{"formula": "bare TiN(100)", "case": "ordered monolayer of the carboxylic acid C7H5F9O2 (R-COOH → RCOO* + ½ H2, R = 1H,1H,2H,2H-perfluorohexyl), 3.2 molecules per nm², 2 per cell", "xc": "optB88-vdW on rev-vdW-DF2 geometries", "remark": "not checked against measurements; noisy by about 0.05 eV", "bare-substrate work function [eV]": 3.19}
{"formula": "pristine Re(0001)", "case": "ordered monolayer of the phosphonic acid C6H7O3P (R-PO(OH)2 → RPO3H* + ½ H2, R = phenyl), coverage 3.81 molecules nm⁻², 2 per surface cell", "xc": "optB88-vdW on rev-vdW-DF2 geometries", "remark": "not checked against measurements; noisy by about 0.05 eV", "bare-substrate work function [eV]": 5.25}